DFT results

Compound  Symmetry  Functional  Remark  Result
silver niobium oxide (AgNbO₃)  R3̄  r²SCAN  -  average Bader volume per Ag atom 17.9 Å³; average Bader volume per Nb atom 9.4 Å³; average Bader volume per O atom 13.4 Å³
intermetallic CaLa₂Mg₉  R3̄m  r²SCAN  -  C_abs/V of a small sphere in water (400–700 nm) 19 μm²/μm³; C_abs/V of a small sphere in water (700–1350 nm) 4.5 μm²/μm³
sodium strontium iodide (NaSrI₃)  P6̄  r2SCAN shifted to the HSE06 gap + spin-orbit coupling  -  n∞ 1.83; high-frequency dielectric constant ε∞ 3.35; n at 589 nm 1.88; zero-frequency electronic birefringence Δn(0) 0.064; Δn at 589 nm 0.074; Abbe number 23
intermetallic Ti₄Pt₂In₅  P2/m  r²SCAN  -  density of states at the Fermi energy including spin-orbit interaction 0.35 per eV per atom
intermetallic ScHf₅Zr₃  P6₃/mcm  r²SCAN  -  number of electrons in occupied 3d states per Sc atom 1.7; normalized first moment of the occupied Sc 3d projected density of states about EF -1.19 eV; number of electrons in occupied 5d states per Hf atom 3.0; normalized first moment of the occupied Hf 5d projected density of states about EF -1.50 eV; number of electrons in occupied 4d states per Zr atom 3.3; normalized first moment of the occupied Zr 4d projected density of states about EF -1.43 eV
intermetallic In₂Al  C2/c  r²SCAN  -  average Bader volume per In atom 25.9 Å³; average Bader volume per Al atom 18.2 Å³
Dy₂CuB₈O₁₆  P2₁/c  r2SCAN shifted to the HSE06 gap  -  index of refraction for c-polarized light (589 nm) 1.62; refractive index for 589 nm light polarised parallel to the a-axis 1.70; refractive index at 589 nm for light polarized along b 1.70
rubidium potassium telluride (RbKTe)  F4̄3m  r2SCAN+rVV10  -  splitting of the top two valence bands 0.00 eV
β-Rb₂C₂O₄  -  r²SCAN  -  electron mass parallel to the c-axis 1.3 m₀; electron effective mass along a 1.6 m₀; b-axis electron effective mass 2.6 m₀
lanthanum magnesium ruthenium germanide (LaMgRu₂Ge₂)  P4mm  r²SCAN  metallic, and in good metals electrons carry most of the heat  electronic thermal conductivity LσT at 300 K (Wiedemann–Franz) 12 W/mK; Pugh ratio (K/G) 2.01; longitudinal sound velocity 4.65 km s⁻¹; shear sound velocity 2.55 km s⁻¹; Debye sound velocity vD 2.84 km s⁻¹; T_Debye 312 K; amorphous limit of the lattice thermal conductivity 0.74 W/mK
CaBiO(PO₄)  P1̄  r²SCAN  -  me* (DOS) 2.7 m₀; conduction band effective density of states Nc at 300 K 1.1e+20 per cm³; gap to the next-higher conduction band 0.85 eV; hole effective mass mh* 1.9 m₀; hole DOS effective mass 2.2 m₀; effective density of states at the valence band edge at 300 K 8.2e+19 per cm³
cesium lithium fluoride (Cs₂LiF₃)  C2/m  r²SCAN  -  average Bader charge of Cs 0.90 e; average Bader charge of Li 0.90 e; average Bader charge of F -0.90 e